Calculated properties

ordered Ge<sub>0.25</sub>Si<sub>0.75</sub> (R-3), uniaxial [0001] strain of +1% | DFT (r2SCAN) | lattice constant a 9.489 Å | lattice constant c 5.861 Å | density 3.420 g/cm³ | mean distance to the nearest neighbour 2.345 Å | shortest distance from Ge to its first shell of neighbours 2.432 Å | longest distance from Ge to its first shell of neighbours 2.447 Å
ordered AlP<sub>0.75</sub>Sb<sub>0.25</sub> (Amm2), uniaxial [100] strain of -1.2% | DFT (PBEsol) (remark: without LO-TO splitting) | top optical phonon 429 cm-1
hafnium(IV) nitride (R-3m) | PET-OMat-S (machine-learned potential) | energy of formation -1.66 eV/atom
ordered RbMg<sub>0.5</sub>Cd<sub>0.5</sub>F<sub>3</sub> (Fm-3m) | optB88-vdW | mean electron mass 0.53 m_e
zirconium silicide Zr<sub>2</sub>Si<sub>3</sub> (Fdd2) | PET-OMAD-S (machine-learned potential) | volume 16.2 Å³/atom
Nb-Al compound NbAl (P6<sub>3</sub>/mmc) | vdW-DF2 | density of states within about 0.2 eV of the Fermi level 0.654 states/eV per atom | mean Fermi velocity 4.709 10⁵ m/s | Drude plasma energy (mean over directions) 4.932 eV | Drude plasma energy (in the basal plane) 5.406 eV | Drude plasma energy (along c) 3.810 eV | resistivity times mean free path, ρλ (mean over directions) 10.88 10⁻¹⁶ Ω m²
ordered CaHf<sub>0.5</sub>Zr<sub>0.5</sub>GeO<sub>5</sub> (P-1) | DFT (PBEsol) (remark: doubtful: the cell and its end members may not have kept one structure) | energy of mixing from CaHfGeO5 and CaZrGeO5 in the C2/c structure 0.005 meV/atom
Hf-Ga compound Hf<sub>3</sub>Ga<sub>5</sub> (Pmmm) | r²SCAN+SOC | density of states within about 0.2 eV of the Fermi level 0.432 states/eV per atom
silver mercury tin selenide Ag<sub>2</sub>HgSnSe<sub>4</sub> (I-42m) | PET-MAD-S 1.6 (machine-learned potential) | energy of formation -0.29 eV/atom
Cu<sub>2</sub>ZnGeSeS<sub>3</sub> (Cm) | r²SCAN+rVV10 | energy of formation -0.56 eV/atom
Cd4MgZnSe5Te (Cm), -3% biaxial strain in the (001) plane | hybrid DFT (HSE06) | lowest optical phonon at the zone centre (negative if imaginary) 33.15 cm⁻¹
magnesium indium selenide Mg<sub>3</sub>In<sub>2</sub>Se<sub>6</sub> (R3) | DFT (r2SCAN) | elastic constant C33 64.40 GPa | elastic constant C44 14.64 GPa | highest zone-centre vibration of the computed cell 329.5 cm⁻¹ | Poisson's ratio (Hill average) 0.296 | longitudinal speed of sound in a polycrystal 3.574 km/s | transverse speed of sound in a polycrystal 1.923 km/s
HfZrBi (I4/mmm) | r²SCAN+SOC | volume 23.5 Å³/atom
silver mercury aluminum telluride AgHg<sub>2</sub>AlTe<sub>4</sub> (I-42m), under 3 GPa | DFT (r2SCAN) | volume 31.1 Å³/atom
NiAs-type titanium monoselenide, +1% (11-20) biaxial strain | rVV10 (remark: doubtful) | mean Fermi velocity 2.240 10⁵ m/s
vanadium (P6/mmm) | HSEsol | density of states within about 0.2 eV of the Fermi level 0.825 states/eV per atom | mean Fermi velocity 4.435 10⁵ m/s